Calculated properties

FeCoGaAl (I-4m2, No. 119) was studied in DFT-r2SCAN, where its average imaginary part of the interband relative permittivity (800–2500 nm) equals 26. SrLa₄Te₅ (C2/m, No. 12) was studied in r²SCAN+rVV10, where its average imaginary part of the interband relative permittivity (800–2500 nm) equals 12.